First-principles data

1. hexagonal Y2O3 [P-3m1, no. 164]: MS0 calculated largest Eg near the Fermi energy 4.755 eV, calculated energy gap between occupied and unoccupied states 4.755 eV [expt.: Y2O3 (Ia-3): band gap 5.6 eV (approximate value)]
2. Na2CrF4 [P21/c, no. 14], (010) surface, 4.7-Å-thick slab: SCAN+rVV10 total magnetic moment per atom 0.6 μB per atom